Computed values

- ZrRuSb [F-43m]: LDA density of electronic states g(E) within roughly 0.4 eV on either side of the Fermi level 1.095 states/eV per atom
- MnRhSb [F-43m, #216]: HSE03 density of electronic states g(E) within roughly 0.4 eV on either side of the Fermi level 0.533 states/eV per atom, spin polarisation in the vicinity of the Fermi level -1.83 %, largest on-site spin moment 4.320 μ_B